Calculated properties

crystal & space group & case & method & remark & result \\
\hline
BiTeCl & P6$_3$mc, hexagonal & two-dimensional (2D) nanosheet, 2-layer & r2SCAN+D3(BJ) & - & cleavage energy 0.31 J m⁻² \\
TiIr & - & (010)-cut slab, ~8 Å slab cut parallel to {110} of the tetragonal parent structure, with Pt occupying the outermost Ir sites & rev-vdW-DF2 & - & theoretical VBM–CBM gap 0.00 eV \\
ScNiAl & P31m, trigonal & substitutional Ge impurity at the Al site (Ge$_\text{Al}$), 1/9 substitution & DFT-r2SCAN & - & lattice constant a 6.840 angstrom; cell length c 3.463 angstrom; mean distance between the dopant and its 12 nearest neighbours 2.830 angstrom; relative change in mean atomic volume -0.466 % \\
RuCuZn$_2$ & R-3m, rhombohedral & - & DFT-PBEsol & without LO-TO splitting & highest-frequency Γ mode without LO–TO splitting 259 cm^-1 \\
Ca$_3$Pd$_4$Al$_4$ & I-42m, tetragonal & neutral missing Pd atom (v$_\text{Pd}$), 33-atom host supercell & r2SCAN+D3(BJ) & - & density of states N(E) averaged over approximately E$_F$ ± 0.4 eV 0.434 states/eV per atom \\
(110) Ca$_5$Ag surface & P4/mmm, tetragonal & 10.6 Å thin film & HISS & doubtful & density of states N(E) averaged over approximately E$_F$ ± 0.2 eV 0.915 states/eV per atom \\
GaAl$_6$As$_7$ & I-4m2, tetragonal & - & SCAN+rVV10 & - & theoretical widest gap in the density of states around E$_F$ 1.674 eV; theoretical energy gap between occupied and unoccupied states 1.674 eV \\
(001) PdAu$_2$Sn$_2$ surface & C2/c, monoclinic & 13.1 Å thin film & DFT-r2SCAN & - & mean nearest-neighbor separation 2.733 angstrom; slab thickness between the outermost nuclei 11.99 angstrom; shortest nearest-neighbor distance 2.666 angstrom \\
Mg2LaPd2 & I4/mmm & (100) surface, 4.1 Å film & DFT-r2SCAN & - & electron work function 3.40 eV \\
CaRuPtSi$_2$ & I-4m2, tetragonal & neutral Ru antisite on the Pt site (Ru$_\text{Pt}$), 25-atom host supercell & DFT-r2SCAN & - & density of states N(E) averaged over approximately E$_F$ ± 0.4 eV 0.357 states/eV per atom \\
ordered Ga$_{0.75}$Al$_{0.25}$Sb & C222$_1$, orthorhombic & neutral Ga antisite on the Sb site (Ga$_\text{Sb}$) (next to 2 Al and 2 Ga), 32-atom host supercell & DFT-r2SCAN & - & average nearest-neighbor outward relaxation at the defect site -0.151 angstrom; max. displacement of host atoms 0.179 angstrom \\
RbTiSe$_2$ & C2/c, monoclinic & - & r2SCAN+rVV10 & doubtful: it includes the strain energy of another functional's geometry & heat of formation -1.42 eV/atom \\
(010) Sr$_2$AgZn surface & Amm2, orthorhombic & 6.8 Å thin film & DFT-PBEsol & - & density of states N(E) averaged over approximately E$_F$ ± 0.2 eV 0.766 states/eV per atom \\
Sn$_8$Si$_7$C & Cm, monoclinic & neutral C antisite on the Si site (C$_\text{Si}$) (site 2 of 7), pure-element reservoirs, 48-atom supercell & DFT-r2SCAN & doubtful: it includes the strain energy of another functional's geometry & formation enthalpy 1.86 eV \\
(110) Ba$_2$SrZn surface & P4mm, tetragonal & 5.7 Å thin film & DFT-r2SCAN & - & electron work function 2.41 eV \\
(001) SrIrIn$_2$ surface & Cmcm, orthorhombic & 16.1 Å thin film & SCAN+rVV10 & - & density of states N(E) averaged over approximately E$_F$ ± 0.2 eV 0.493 states/eV per atom \\
PbCu$_2$O$_2$ & I4$_1$/amd, tetragonal & - & MACE-MPA-0 (machine-learned potential) & - & maximum phonon frequency at Γ (simulation cell) 574.0 cm^-1 \\
(101) MgSc$_4$Al$_5$ surface & P4/mmm, tetragonal & 6.2 Å thin film & DFT-PBEsol & - & surface energy per unit area 1.48 J m⁻² \\
Ta$_5$Nb$_4$Pd & P4/mmm, tetragonal & - & PBEsol+DMFT & - & largest local d moment surviving at long times in the paramagnet 0.124 μB; maximum short-time (τ = 0) d-shell moment 1.739 μB \\
KRhSe2 & R-3m & (11-20) surface, 7.7 Å film & DFT-PBEsol & - & theoretical VBM–CBM gap 0.26 eV \\
(110) WCr$_4$ surface & I4/m, tetragonal & 4.6 Å thin film & DFT (LDA) & - & electron work function 4.20 eV \\
ordered Cd$_{0.5}$Hg$_{0.5}$Se$_{0.25}$Te$_{0.75}$ & Amm2, orthorhombic & neutral Se antisite on the Hg site (Se$_\text{Hg}$), 32-atom host supercell & DFT-r2SCAN & - & average nearest-neighbor outward relaxation at the defect site 0.070 angstrom; max. displacement of host atoms 0.369 angstrom \\
CaNiSi$_3$ & I4mm, tetragonal & neutral missing Si atom (v$_\text{Si}$) (4-fold site), 25-atom host supercell & DFT-HSE06 & - & density of states N(E) averaged over approximately E$_F$ ± 0.4 eV 0.251 states/eV per atom \\
Pd$_2$ZnSi$_2$ & C2/m, monoclinic & - & mBEEF & - & density of states N(E) averaged over approximately E$_F$ ± 0.4 eV 0.292 states/eV per atom \\
wurtzite InAs & P63mc & Ge substituting for In, 1 in 18 & r2SCAN+rVV10 & doubtful & energy of substitution 1.26 eV \\
Sc$_4$Pd$_2$CuGa & R-3m, rhombohedral & neutral Cu antisite on the Ga site (Cu$_\text{Ga}$), pure-element reservoirs, 32-atom supercell & MS-B86bl & doubtful: it includes the strain energy of another functional's geometry & formation enthalpy 0.72 eV \\
Y$_3$As$_2$Bi & P-3m1, trigonal & - & DFT-r2SCAN & - & lattice constant a 4.210 angstrom; cell length c 10.48 angstrom \\
Hf5ZrSi3 & Amm2 & - & DFT-r2SCAN & - & bulk elastic modulus 143 GPa \\
(311) fcc Ag surface & - & 12.2 Å thin film & r2SCAN+SOC & - & density of states N(E) averaged over approximately E$_F$ ± 0.2 eV 0.256 states/eV per atom \\
Ta$_3$Pt & Pm-3n, cubic & - & MACE-MPA-0 (machine-learned potential) & - & isotropic shear modulus μ (Hill approximation) 105.2 GPa; polycrystalline Young's modulus (Hill) 282.9 GPa; single-crystal elastic constant C11 493.6 GPa; single-crystal elastic constant C12 210.6 GPa; single-crystal elastic constant C44 86.06 GPa; maximum phonon frequency at Γ (simulation cell) 146.2 cm^-1 \\
(100) YTaAl surface & P4/nmm, tetragonal & 4.1 Å thin film & HSE12 & - & density of states N(E) averaged over approximately E$_F$ ± 0.2 eV 0.370 states/eV per atom \\
(100) SrSnS$_2$ surface & Pmn2$_1$, orthorhombic & 10.4 Å thin film & DFT-HSE06 & doubtful: it includes the strain energy of another functional's geometry & surface energy per unit area 0.56 J m⁻² \\